## SiO2(101) surface (α-cristobalite) bearing 4.9 OH/nm² as single silanols, reaction O-SiMe2(NMe2)* + iPrOH → O-SiMe2(OiPr)* + HNMe2 (co-reactant's ligand exchange; following O-H* + SiMe2(NMe2)2 → O-SiMe2(NMe2)* + HNMe2; the grafted Si is bonded to one O of the surface), 1.63 nm² cell
r2SCAN+rVV10 results
remark: not checked against measurements
adsorption energy before reaction, E(adsorbed) − E(separated): -0.93 eV
reaction energy ΔE, separated reactants → separated products: -0.42 eV
energy of reaction from isolated reactants to isolated products, at the best site identified: -0.48 eV
reaction energy ΔE, separated reactants → adsorbed products (before desorption): -0.81 eV
product desorption energy: 0.38 eV

## clean Ga-adatom GaN(000-1)-(2×2) surface, reaction N2H4(g) → NH2* + NH2* (dissociative adsorption; NH2 goes to the N rest atom and NH2 to the Ga adatom) at an adatom and the nearest rest atom (bare Ga and bare N), 1.05 nm² cell
RPBE//r2SCAN+rVV10 results
remark: not checked against measurements
adsorption energy before reaction, E(adsorbed) − E(separated): -1.07 eV
ΔE_rxn from the separated reactants to the product: -2.17 eV

## Si(001)-(2×1) with all other surface sites capped by Cl, reaction C2H4(g) → C2H4* (addition to dangling bonds; one C atom bonds to each site) at the two atoms of one dimer (bare Ge and bare Ge), 2.36 nm² cell
rev-vdW-DF2//r2SCAN+rVV10 results
remark: not checked against measurements
adsorption energy before reaction, E(adsorbed) − E(separated): -0.89 eV
ΔE_rxn from the separated reactants to the product: -1.43 eV

## β-Si3N4(0001) with 6.0 surface NH2 and 6.0 surface NH species per square nanometre, reaction N-SiCl3* + H → N-SiCl2* + HCl (ligand's removal by a hydrogen atom; following N-H* + SiCl4 → N-SiCl3* + HCl; the grafted Si is bonded to one NH of the surface), 1.50 nm² cell
rev-vdW-DF2//r2SCAN+rVV10 results
remark: not checked against measurements
adsorption energy before reaction, E(adsorbed) − E(separated): -0.12 eV
reaction energy ΔE, separated reactants → separated products: 0.02 eV
reaction energy ΔE, separated reactants → adsorbed products (before desorption): -0.11 eV
product desorption energy: 0.13 eV

## clean Si(001)-2×1, with one P atom just under the site, reaction SiH2Cl2(g) → SiHCl2* + H* (dissociative adsorption) at the two atoms of one dimer (bare Si and bare Si), 2.36 nm² cell
rev-vdW-DF2//r2SCAN+rVV10 results
remark: not checked against measurements
adsorption energy before reaction, E(adsorbed) − E(separated): -0.35 eV
ΔE_rxn from the separated reactants to the product: -2.16 eV

## Ge(111) with a monolayer of H (one on each outermost Ge atom), etch step (*Ge)3GeH + H2O(g) → (*Ge)3Ge(OH) + H2(g) (H2O replacing H), 1.25 nm² cell
HSE06-D3(BJ)//r2SCAN+rVV10 with a ωB97M-V cluster correction results
remark: not checked against measurements
E_ads = E(surface + reactant) − E(surface) − E(reactant): -0.11 eV
overall reaction energy (isolated reactants to isolated products): 0.06 eV
energy of the adsorbed products relative to the separated reactants: 0.00 eV
desorption energy of the gas-phase product: 0.06 eV

## Si(100)(2×1) with two Br atoms per dimer (one on each Si), etch step (*Si)2(*SiBr)SiBr + HCl(g) → (*Si)2SiBrCl + *SiHBr (HCl breaking the Si-Si dimer bond), 1.18 nm² cell
HSE06-D3(BJ)//r2SCAN+rVV10 with a ωB97M-V cluster correction results
remark: not checked against measurements
E_ads = E(surface + reactant) − E(surface) − E(reactant): -0.19 eV
reaction energy ΔEr (product relative to isolated reactants): 0.33 eV

## (100) surface of HfF4, ligand transfer F* + B(CH3)3 → CH3* + BF(CH3)2, which hands CH3 to a top Hf atom (originally bonded to 6 F), 1.52 nm² cell
rev-vdW-DF2//r2SCAN+rVV10 results
remark: not checked against measurements
E_ads of the reactant prior to reaction (more negative = stronger binding): -0.24 eV
overall reaction energy, separated reactants to separated products: 0.73 eV
reaction energy before product desorption, relative to the separated reactants: 0.12 eV
E_des of the gaseous product: 0.61 eV

## OH-covered 4H-SiC(0001) (one OH on each outermost Si), etch step (*C)3Si(OH) + HCl(g) → (*C)3SiCl + H2O(g) (HCl replacing OH), 0.98 nm² cell
HSE06-D3(BJ)//r2SCAN+rVV10 results
remark: not checked against measurements; on the hexagonally stacked one of this polytype's two terraces
E_ads = E(surface + reactant) − E(surface) − E(reactant): -0.33 eV
overall reaction energy (isolated reactants to isolated products): 0.30 eV
energy of the adsorbed products relative to the separated reactants: -0.15 eV
desorption energy of the gas-phase product: 0.44 eV

## clean m-HfO2(-111), ligand transfer O* + SOCl2 → O-SOCl* + Cl*, which hands Cl to a top Hf atom (originally bonded to 6 O), 1.31 nm² cell
rev-vdW-DF2//r2SCAN+rVV10 results
remark: not checked against measurements
E_ads of the reactant prior to reaction (more negative = stronger binding): -1.03 eV

## OH-terminated α-Al2O3(0001) with a bridging-OH coverage of 15.3 per nm², reaction O-H* + SiH2I2 → O-SiH2I* + HI (first ligand exchange), 1.37 nm² cell
ωB97M-V//r2SCAN+rVV10 results
remark: not checked against measurements
adsorption energy before reaction, E(adsorbed) − E(separated): -0.73 eV
reaction energy ΔE, separated reactants → separated products: -0.42 eV
energy of reaction from isolated reactants to isolated products, at the best site identified: -0.64 eV

## Cl-passivated Si0.75Ge0.25(001)-(2×1) strained to the Si lattice constant (−1.0%), reaction SiCl2(g) + Cl* → SiCl3* (insertion in a surface bond) at a surface Si atom, 2.36 nm² cell
r2SCAN+rVV10 results
remark: not checked against measurements; one random arrangement of the alloy
adsorption energy before reaction, E(adsorbed) − E(separated): -0.27 eV
ΔE_rxn from the separated reactants to the product: -1.71 eV